According to HSE06 on r²SCAN geometries, an In atom (bonded to 4 O at 2.00 to 2.08 Å) in low-density amorphous structure of InGaZnO4 at 4.75 grams per cubic centimetre (pristine structure from quench run 3) (remark: such values missed their lab check, which had only other elements; a learned potential made the glass; the sign means little, as η is near 1) has a quadrupole coupling C_Q of ¹¹⁵In of -249 MHz.